Simulation summary

Formula, Theory, Remark, Bond dissociation energy D_0 [eV]
SF5Cl → SF4Cl + F (gas phase), r2SCAN-D4//ωB97X-D3(BJ), not checked against measurements, 3.74